formula & space group & case & functional & remark & result \\
\hline
free-standing (112) slab of tetragonal (P42/nmc) Hf0.5Zr0.5O2 with 8 cation layers & - & indexed on a 3.6 × 3.6 × 5.2 Å cell, Hf and Zr in alternate planes, with 1 NH3 taken up on each face per 37 Å² cell & r2SCAN+rVV10 & not checked against measurements; it may have no barrier to the lower form; sensitive to the arrangement of H; only metastable & mean metal–ligand bond distance ⟨d⟩ in metal layer 1 numbered from the termination with the higher vacuum level 2.096 Å; mean metal–ligand bond distance ⟨d⟩ in metal layer 2 numbered from the termination with the higher vacuum level 2.111 Å; mean metal–ligand bond distance ⟨d⟩ in metal layer 3 numbered from the termination with the higher vacuum level 2.171 Å; mean metal–ligand bond distance ⟨d⟩ in metal layer 4 numbered from the termination with the higher vacuum level 2.127 Å; mean metal–ligand bond distance ⟨d⟩ in metal layer 5 numbered from the termination with the higher vacuum level 2.141 Å; mean metal–ligand bond distance ⟨d⟩ in metal layer 6 numbered from the termination with the higher vacuum level 2.140 Å \\
Ge(100)-2×1 with the dangling bond of every dimer atom saturated by one H & - & etch step (*Ge)Ge(OH)3 + HF(g) → *GeH + GeF(OH)3(g) (HF breaking the last Ge-Ge back bond; once the site has reacted with 2 H2O), 1.28 nm² cell & r2SCAN+rVV10 & not checked against measurements & adsorption energy of the pre-reaction complex (negative if exothermic) -0.63 eV \\
clean Al(111) & - & ordered monolayer of the phosphonic acid C8H19O3P (R-PO(OH)2 → RPO3* + H2, R = octyl), 4.84 molecules per nm², 1 per cell & BEEF-vdW on rev-vdW-DF2 geometries & not checked against measurements & bare-substrate work function 4.32 eV \\
aqueous-phase hydrolysis of the Si-O linkage by water in the SiF3-OSiH3 cluster representing SiO2 & - & 2 further explicit waters, in pure water, associative path & LC-ωPBE-D3(BJ)/SMD//B3LYP-D4 & this method missed its lab check & free energy of activation ΔG_act (25 °C, max. rise from reactants or any prior minimum) 37.0 kJ/mol; log₁₀(k_TST/s⁻¹) per bond (pure H₂O, 25 °C) 6.3 \\
gas-phase dissociative ionization e⁻ + InF3(NCMe) → InF2(NCMe)⁺ + F + 2 e⁻ & - & NCMe: acetonitrile & CCSD(T)//ωB97X-D3(BJ) & not checked against measurements & thermochemical reaction threshold ΔE(0 K) 12.02 eV \\
monoclinic HfO2 & - & F_{O}–Lu_{Hf} pair, charge +1, spin 1/2, on the O site with 3 Hf at a mean 2.08 Å, about C1 symmetry, nucleus: Lu with 6 O at 2.14 to 2.38 Å and 1 F at 2.22 Å, part of the defect, 2.38 Å from the atom with the most spin & PBEsol on HSE06 geometries & the isotropic part lacks core polarization & A_iso(¹⁷⁵Lu) -11.3 MHz; anisotropic ¹⁷⁵Lu hyperfine constant b (A∥ = a + 2b) 4.69 MHz \\
clean Cu(110) & - & ordered monolayer of the phosphonic acid C18H39O3P (R-PO(OH)2 → RPO3H* + ½ H2, R = octadecyl), 4.46 molecules per nm², 2 per cell & rev-vdW-DF2 & - & number of gauche torsions along the tails, Ng 0 per cell; average number of bonds anchoring the adsorbate to the surface 2.5 per molecule; mean molecule–substrate oxygen–copper bond distance 2.02 Å \\
a single Ru adatom at a B step (with a triangular microfacet) of Pd(111) & - & - & transition-state theory on PBEsol & the same calculation in r2SCAN+rVV10 missed its lab check on barriers; the adatom is metastable, as it's lower once it enters or rearranges the surface; the prefactor is assumed, and may be tenfold off; only a scale, as the barrier is under 3 kT & exchange rate per path for step descent at 25 °C 2.4e+12 s⁻¹; exchange rate per path for step descent at 100 °C 2.4e+12 s⁻¹; exchange rate per path for step descent at 250 °C 2.4e+12 s⁻¹; exchange rate per path for step descent at 400 °C 2.4e+12 s⁻¹ \\
reaction MoOCl4* → MoOCl3* + Cl* on Si-terminated tetragonal MoSi2(112) precovered with 6.5 CH3 per nm² & - & 1.24 nm² cell & RPBE//rev-vdW-DF2 & the layer has a lower arrangement that the search missed; the barrier may be too high, as the path starts above the reactants' lowest state; the surface itself rearranges; the layer rearranges into a higher form than its reference, and a lower one may exist; may include a further rebuilding of the surface; any barrier to entering the layer is left out & TS energy vs. gas-phase reactant 2.33 eV \\
Si vacancy with added 3 H near the interface of nitrided SiO2 on 4H-SiC(11-20) & - & 2.2 Å into the 4H-SiC from interface 1 & HSE & one site in one model; the defect moves or rebonds away from this site; not checked against measurements & binding energy (positive if bound) relative to 3 free H atoms (Fermi level at the VBM of 4H-SiC) 9.41 eV \\
clean Rh(100) surface after uptake of 3.5 Cl atoms/nm² & - & reaction HCl(g) → Cl(surface) + 1/2 H2(g), 1.15 nm² cell & r2SCAN+rVV10 & this method missed its lab check; its electronic state is in doubt & mean differential reaction energy over the range from zero to this coverage -1.76 eV \\
a-InGaZnO (In:Ga:Zn = 2:1:2) & - & O atom (bonded to 3 In; 2.56 Å from the defect) at interstitial H (charge -1; as H on metal; nearest metals Zn at 1.7 Å, Zn at 1.7 Å, In at 3.2 Å, In at 3.2 Å and Zn at 3.5 Å) & r²SCAN & not checked against measurements; a learned potential made the glass; usually not the lowest form at this charge; without the cell's charged background, about 0.2 eV higher per unit of positive charge; with the core hole its sign may differ & initial-state O 1s core-level binding energy shift relative to the O average in the defect-free film -0.41 eV; change in the atom's initial-state O 1s binding energy on introducing the defect -0.04 eV \\
amorphous oxide of In and Ga in the atomic ratio 2:1 & - & O atom (bonded to 2 In and 1 Ga; to 3 In and 1 Ga without the defect; 3.43 Å from the defect) at interstitial H (charge +1; as a hydroxyl; nearest metals In at 2.3 Å, In at 2.5 Å, In at 2.8 Å, In at 2.8 Å and In at 2.8 Å) & HSE06 on r2SCAN geometries & such values missed their lab check; a learned potential made the glass & C_Q(¹⁷O) 5.05 MHz \\
missing As atom near the interface of an Al2O3 film on In0.5Ga0.5As(110) & - & 5.0 Å into the In0.5Ga0.5As from interface 1, the upper (110) face of In0.5Ga0.5As against Al2O3, at a site bonded to 2 Ga + 2 In & HSE & one site in one model; this method missed its lab check & A_iso(69Ga) of the atom with the highest spin population, q = 0 1495.5 MHz \\
alpha-Al2O3 & R-3c & Ru on Al's site, charge 0, spin 1/2, about C3 symmetry, nucleus: Al with 6 O at 1.85 to 1.97 Å, 2.81 Å from the atom with the most spin, mean of 3 alike & r2SCAN on HSE06 geometries & the isotropic part lacks core polarization & isotropic hyperfine parameter a for ²⁷Al 5.41 MHz; ²⁷Al anisotropic hyperfine constant b (A∥ = a + 2b) 0.79 MHz \\
bare monoclinic ZrO2(-111) & - & surface O atom (bonded to W of the adsorbate; 2.3 Å above the adsorbate-free surface's top heavy atom) beside the adsorbed product of the step WF5* → WF4* + F* (earlier: WF6 dissociates at its bond to F), coverage 0.75 per nm² & r2SCAN ΔSCF on r2SCAN+rVV10 geometries & its lab check passed, but had no case like this; the product may have lower forms & EB(O 1s) (adsorbate-free surface E_vac = 0, calibrated to one experimental line) 536.62 eV; O 1s chemical shift referenced to the substrate's own O 1s line 1.47 eV; initial-state term of ΔEB(O 1s) relative to the substrate line 1.03 eV; final-state term of ΔEB(O 1s) relative to the substrate peak 0.44 eV \\